Compound & Space group & Case & Method & Formation energy [eV] \\
\hline
MgPb$_{4}$Se$_{5}$ & C2/m & neutral $\mathrm{Se_{Pb}}$ center (site 1 of 2), 30-atom cell, from the pure elements & hybrid DFT (HSE06) & 2.4 \\